crystal; symmetry; system; method; volume [Å3/atom]
InGaPSb; P222_1; -; DFT (PBEsol); 26.8
TiRhCu2Ni2; P-4m2; 2 + 2 superlattice; PET-OMat-S (machine-learned potential); 12.4
Na2SrSeS; P-3m1; 4 + 4 superlattice; r2SCAN meta-GGA; 26.1
Fe3Pd2Pt2Ni; P4/nmm; (2,2) superlattice; r2SCAN meta-GGA; 13.6
ordered Cd0.5Hg0.5Se; P-4m2; (1,1) superlattice; vdW-DF3-opt2; 29.5
Sr2Ag2Pd2ZnGe3; P2; (2,2) superlattice; r2SCAN meta-GGA; 20.7
Ti2AlInN; P2/m; (1,1) superlattice; PET-OMat-S (machine-learned potential); 15.6
Fe2CoAl2Ga2; Fmmm; (1,1) superlattice; r2SCAN meta-GGA; 12.8
K2TaNbO6; R3m; (1,1) superlattice; r2SCAN meta-GGA; 12.9
Zn2HfSnO6; R3; (1,1) superlattice; r2SCAN meta-GGA; 11.4
Pt2CuAl3; Cmmm; -; r2SCAN meta-GGA; 13.9
Co8FeAg; P2/c; (2,2) superlattice; EAM (force field); 11.9
Ba4Sr6PdPt; Pmmm; (1,1) superlattice; DFT (PBEsol); 47.3
Ti4Ir; I4/m; -; DFT (PBEsol); 15.5
LiNbFeSn; F-43m; -; DFT (PBEsol); 14.1
RuGe; Pm-3m; -; DFT-LDA; 13.2